NiSi in Pnma, O at a vacancy trap on the Si sublattice
functional: r2SCAN+rVV10 on rescaled r2SCAN geometries
remark: not checked against measurements
log10 of the vacancy-to-host-atom ratio at which half of the oxygen is trapped at 100 °C: -15.7
log10 of the vacancy-to-host-atom ratio at which half of the oxygen is trapped at 400 °C: -8.8
log10 of the vacancy-to-host-atom ratio at which half of the oxygen is trapped at 800 °C: -5.5

Ta₂C in P-3m1, O at a vacancy trap on the Ta sublattice
functional: r²SCAN
remark: not checked against measurements
log10 of the vacancy-to-host-atom ratio at which half of the oxygen is trapped at 100 °C: -20.6
log10 of the vacancy-to-host-atom ratio at which half of the oxygen is trapped at 400 °C: -11.8
log10 of the vacancy-to-host-atom ratio at which half of the oxygen is trapped at 800 °C: -7.7